First-principles data

formula	space group	system	theory	remark	result
Al12Re	Im-3	relaxed using the r2SCAN functional	LAK	-	average Fermi velocity 8.10 ×10⁵ m/s
AlN	-	phosphorus atom occupying a nitrogen lattice site (PN), charge +3, spin 1/2, about C1 symmetry, nucleus: Al with 3 N at 1.82 to 1.87 Å and 1 P at 2.22 Å, 2.22 Å from the atom with the most spin	hybrid DFT (HSE06)	a lower, rearranged state exists; the isotropic part lacks core polarization	²⁷Al isotropic hyperfine coupling constant -13.9 MHz; ²⁷Al anisotropic hyperfine constant b (A∥ = a + 2b) -0.19 MHz
wurtzite CoO(0001) with 5.7 bridging OH per nm² (a model of cobalt's native oxide)	-	reaction Hacac → acac* + H* (by O-H scission; Hacac = acetylacetone (enol)), 1.40 nm² cell	HSE06-D3(BJ)//r2SCAN+rVV10	not checked against measurements	ΔE_rxn (separated reactants → adsorbed products) -1.74 eV
INT2 for Si–O cleavage by HCl in the SiO2 cluster model SiF3-OSi(OH)3 in aqueous solution	-	3 further explicit waters, etchant at 1 mol/L, its parts already together, associative path; at this point: adduct	B3LYP-D4/C-PCM	-	r(Si–O_leaving) 1.904 Å; Si–Cl bond distance (new bond) 2.252 Å; angle between the newly bound group and the leaving group at the reaction center 89 degrees
Au4Lu	I4/m	relaxed using the r2SCAN functional	LAK + Boltzmann transport with a constant mean free path	the same calculation in r2SCAN missed its lab check	ordinary RH at 295 K (H ∥ a, low-field limit, negative if electron-like) 3.66 ×10⁻¹⁰ m³/C; ordinary part of the weak-field Hall coefficient at 295 K for H//c (RH < 0 if electron-like) -0.519 ×10⁻¹⁰ m³/C; low-field ordinary Hall constant at 295 K, averaged over field directions (positive if hole-like) 2.27 ×10⁻¹⁰ m³/C
reaction CH2CHO* + O* → CHCHO* + OH* on the W(110) surface	-	-	rev-vdW-DF2	-	C-H bond length in the transition state (breaking bond) 1.53 Å; TS H···O distance (bond formation) 1.19 Å; magnitude of the imaginary vibrational wavenumber at the saddle point, slab kept rigid 1277 cm-1; net Bader charge on the adsorbate in the activated complex -2.00 e; zero-point energy contribution to the forward activation barrier -0.11 eV
monoclinic ZrO2(-111), hydroxylated (4.5 bridging OH per nm²)	-	bis(ethylcyclopentadienyl)ruthenium adsorbed on a full inhibitor layer of ethanol (bound by EtOH + OH* → C2H5O* + H2O; 4.5 per nm²), less one molecule per cell,, cell footprint 1.33 nm²	optB88-vdW//r2SCAN+rVV10	not checked against measurements	adsorption energy for molecular (undissociated) adsorption, negative if favourable -1.05 eV
isolated system of one neutral manganese atom and one neutral gold atom	-	lowest electronic state found, relative to the separated-atom limit	scalar-relativistic MP2	not checked against measurements	potential energy of interaction with the atoms 0.3 Å apart 10836.3 eV; potential energy of interaction with the atoms 0.35 Å apart 7187.1 eV; potential energy of interaction with the atoms 0.9 Å apart 257.1 eV; potential energy of interaction with the atoms 1 Å apart 158.6 eV; potential energy of interaction with the atoms 1.1 Å apart 99.89 eV; potential energy of interaction with the atoms 1.2 Å apart 64.12 eV